{"compound": "HfRuSi", "space_group": "Pnma", "system": "(010) slab, film thickness 8.1 Å", "method": "hybrid DFT (HSE06)", "remark": "doubtful: it includes the strain energy of another functional's geometry", "surface energy per unit area [J m-2]": 2.8}
{"compound": "Y2SnC", "space_group": "P63/mmc", "system": "(11-20) surface, 3.6 Å film", "method": "DFT (PBEsol)", "surface energy per unit area [J m-2]": 1.1}
{"compound": "K2IrO4", "space_group": "C2/m", "system": "(001) surface, 17.4 Å film", "method": "SevenNet-0 (machine-learned potential)", "surface energy per unit area [J m-2]": 0.4}
{"compound": "GaAl₄N₂P₃", "space_group": "I4̄m2", "system": "(100) slab, film thickness 5.4 Å", "method": "MACE-MPA-0+D3(BJ) (machine-learned potential)", "surface energy per unit area [J m-2]": 1.3}